DFT results

MgPd5Si in P4/mmm by DFT (r2SCAN) → shear modulus μ 53 GPa, modulus of elasticity 143 GPa